Calculated properties

Formula  System  Functional  Result
Co(Me-amd) adsorbed on Co(0001)  Me-amd: N,N'-dimethylacetamidinate  rev-vdW-DF2  shortest bond from adsorbate Co to surface Co 2.19 Å; shortest bond from adsorbate N to surface Co 1.99 Å; longest C-N bond length within the adsorbate 1.48 Å; C-C bond length within the adsorbate 1.51 Å; Co-N bond length within the adsorbate 1.98 Å
Co(cyclo[CCHCHCHCH]) adsorbed on Al/Co-terminated CoAl(110)  -  rev-vdW-DF2  shortest bond from adsorbate Co to surface Co 2.17 Å; shortest bond from adsorbate Co to surface Al 2.56 Å; shortest bond from adsorbate C to surface Co 1.92 Å; longest Co-C bond length within the adsorbate 2.11 Å; longest C-C bond length within the adsorbate 1.46 Å